Calculated properties

r2SCAN meta-GGA run on Mn2CoB2 [P4/mbm] finished: bulk modulus = 221 GPa
r2SCAN meta-GGA run on BaSr3SbAsO [I4mm] finished: bulk modulus = 43 GPa
r2SCAN+U run on orthorhombic ScVO3 [Pnma] finished: bulk modulus = 202 GPa
r2SCAN meta-GGA run on Nb6NiRh [Pm-3] finished: bulk modulus = 203 GPa
r2SCAN+U run on monoclinic SrLaMnTaO6 [Pc] finished: bulk modulus = 149 GPa
DFT-LDA run on rock-salt ScS [Fm-3m] finished: bulk modulus = 120 GPa
r2SCAN meta-GGA run on half-Heusler MnPtSn finished: bulk modulus = 115 GPa
r2SCAN meta-GGA run on Ti5In4Ga [P4/mmm] finished: bulk modulus = 101 GPa